Computed values

Q: What does r2SCAN+U+rVV10 give for Cs3V2Br9 (P63/mmc)?
A: The volume is 33 Å3/atom.

Task: estimate the r2SCAN+rVV10 result for Mo3SeS3 (R-3).
Answer: volume 19 Å3/atom

Task: estimate the r²SCAN result for Sn2MgYb2Li (P-6m2).
Answer: maximum magnetic moment on an individual atom 0.27 μB, magnetization 0.00 T, absolute value of the spin polarization at EF 0.0 % and energy by which FM order is favored over the best competing order -1 meV per magnetic atom

Task: estimate the r²SCAN result for TaCuS2 (Pnma).
Answer: magnetic moment 0.0 Bohr magnetons per atom

Q: What does r2SCAN+D4 give for 2H-WSeS (P63mc)?
A: The calculated minimum vertical gap of the isolated monolayer minus its band gap is 0.00 eV, the single-layer E_vac − E_VBM (E_vac − EF for a metal) is 5.64 eV, the vacuum level difference across the freestanding monolayer is 0.72 eV, the calculated ΔEg (free-standing 1L − bulk) is 0.74 eV and the net magnetic moment per unit area of a freestanding monolayer is 0 μB per nm².

Q: What does r²SCAN give for Ca5Sn3 (I4/mcm)?
A: The maximum magnetic moment on an individual atom is 0.11 μB, the magnetization is 0.03 T, the absolute value of the spin polarization at EF is 34 % and the energy by which FM order is favored over the best competing order is 3 meV per magnetic atom.

Q: What does r²SCAN give for Fe4BP (P4/mcc)?
A: The formation energy is -0.1 eV/atom.

Task: estimate the r2SCANh result for Cu2Li4Se3 (I4/mmm).
Answer: formation energy -1.0 eV/atom